Simulation summary

regular Hf-O bond near the interface of HfO₂ on Ge(001), 1.8 Å into the amorphous HfO2 from interface 1, the upper (001) face of Ge against HfO2, total charge 0, reaction: among the atoms of Hf-O + HF, a step that breaks O-Hf, O-Hf, O-Hf, O-Hf, Hf-O and O-H and forms O-Hf and O-H; r2SCAN meta-GGA (remark: one path at one site in one model; not checked against measurements); energy change from the isolated neutral site and gaseous HF to the initial state -1.64 eV; formation energy of the final state from the neutral site and gas-phase HF -2.21 eV
CHCHCCHCHCHCC* + O* → CHCHCCCHCHCC* + OH* on Rh(100); harmonic transition-state theory on rev-vdW-DF2 (remark: this method missed its lab check on barriers); log10 of the forward rate constant in site⁻¹ s⁻¹ at 200 °C and unit coverages -0.5; log10 of the forward rate constant in site⁻¹ s⁻¹ at 300 °C and unit coverages 1.9; log10 of the forward rate constant in site⁻¹ s⁻¹ at 400 °C and unit coverages 3.5; log10 of the reverse reaction rate per site in s⁻¹ at unit coverages and 300 °C 2.7
reaction Ni(iPr-dad)2* → Ni(iPr-dad)* + iPr-dad* on Ni/Si-terminated NiSi(111) precovered with 7.8 Ni per nm², 1.54 nm² cell, iPr-dad: 1,4-diisopropyl-1,4-diazabutadiene; r2SCAN+rVV10//rev-vdW-DF2 (remark: the same calculation in rev-vdW-DF2 missed its lab check on clean surfaces' barriers; the clean surface's value is doubtful; DFT didn't follow the whole path; it binds differently on the clean surface); ETS(covered) − ETS(clean), both relative to the gas phase -0.44 eV
low quartz (silicon dioxide), vacancy on the Si sublattice adjacent to P replacing Si, total magnetic moment 0 μB for q = -1 and 1 μB for q = -2; r2SCAN meta-GGA (remark: a lower electronic state was found; one charge is never the lowest (negative U); other motions may carry the capture; one vibration describes it poorly; from an extrapolated curve; such barriers missed their lab check, and real ones can be far lower); activation barrier for capture of a hole at charge -2, Marcus model 0.04 eV